First-principles data

HSE06 run on Sr3SiS [Pm-3m] finished: computed band gap = 0.4 eV
HSE06 run on Co2NbGe2 [P4/mbm] finished: computed band gap = 0.0 eV
HSE12s run on Pb2FeTaO6 [Pmm2], -1% uniaxial strain along [001] (remark: not the ground state) finished: computed band gap = 2.9 eV
HSE06+D3 run on C6H3I2NO3 [P-1] finished: computed band gap = 2.8 eV
PBEsol+DMFT run on Cr3Au7 [C2/m] (remark: not the ground state) finished: computed band gap = 0.0 eV
GGA-PBEsol run on Au2PbGa2 [P6_3/mmc] finished: computed band gap = 0.0 eV
HSE06+D3(BJ) run on C8H2Br4O4 [C2/m] finished: computed band gap = 4.3 eV
HSE12s+SOC run on Ta2AlC MAX phase [P6_3/mmc], at 5 GPa finished: computed band gap = 0.0 eV [experimental value: Ta2AlC (211 MAX phase, P63/mmc) at ambient pressure: band gap = 0 eV (a metal, no gap)]